* Mg6HgTe7 in R3m: DFT (PBE) mh* (harmonic average over directions) 0.253 mₑ
* cubic Li6AsPO8 in P23: DFT (PBEsol) mh* (harmonic average over directions) 1.909 mₑ